Task: estimate the PET-OMat-S (machine-learned potential) result for neutral antisite selenium on the chromium sublattice in Cr4GeSe8 (F-43m) (26-atom cell, from the pure elements).
Answer: E_form 2.06 eV